First-principles data

Calculations on polar orthorhombic (Pca21) HfO2 with Gd on 6.25% of the cation sites and F on 3.12% of the anion sites (stress-free, one quasi-random Hf30Gd2O62F2 cell) with r2SCAN+rVV10 (remark: not checked against measurements) yield a Hill bulk modulus, B_H of 221 GPa and an arithmetic mean of the Voigt and Reuss shear moduli of 113 GPa.